DFT results

Compound & Symmetry & Case & Theory & Thermopower S with 1e+18 carriers/cm³ at 900 K [μV/K] & Thermopower S with 1e+19 carriers/cm³ at 900 K [μV/K] & Thermopower S with 1e+20 carriers/cm³ at 900 K [μV/K] & Thermopower S with 1e+21 carriers/cm³ at 900 K [μV/K] \\
\hline
ScSeS & P-1 & electrons & HSE06 + SOC & -732 & -534 & -335 & -131 \\